When ordered Mg₀.₃₇₅Zn₀.₆₂₅O in No. 156 (P3m1 ordering, 12% unlike pairs) is calculated with DFT (PBEsol), the calculated VBM–CBM gap is 1.13 eV.
We ran DFT (PBE) on Mg3H4O5 in P-3m1 (+2.4% uniaxial strain along [1-100]) and found that its calculated VBM–CBM gap is 3.99 eV.
When BiCa₂Br in No. 187 is calculated with HSEsol, the calculated VBM–CBM gap is 0.35 eV.
When Ga₂NAs in No. 156 is calculated with optB88-vdW, the calculated VBM–CBM gap is 0.00 eV.